DFT results

α-cristobalite SiO2(101) with 4.9 single silanols per nm², reaction O-AlMe(OH)* + H2O → O-Al(OH)2* + CH4 (co-reactant's ligand exchange; following O-H* + AlMe3 → O-AlMe2* + CH4 and then O-AlMe2* + H2O → O-AlMe(OH)* + CH4; the grafted Al is bonded to one O and one OH of the surface), 1.63 nm² cell; transition-state theory on rev-vdW-DF2//r2SCAN+rVV10 (remark: r2SCAN+rVV10 missed its lab check on barriers); log10 k for the surface reaction of the adsorbed reactant (k in s⁻¹, 400 °C): 4.0
FeAl (space group Pm-3m), (111) surface, 16.4 Å slab, relaxed in the 1×1 cell, cut between atomic planes 0.82 Å apart, with Fe outermost on one side and Al on the other, on the side cut with Al outermost, for the Al atom 1.62 Å below the outermost atom; r2SCAN (remark: a lower, probably false magnetic state was set aside); atomic displacement along the outward surface normal from the bulk-truncated position: -0.02 angstrom; lateral atomic relaxation from the bulk-truncated position: 0.00 angstrom; q<sub>Bader</sub>: 1.83 e; minimum Al-Fe distance: 2.439 angstrom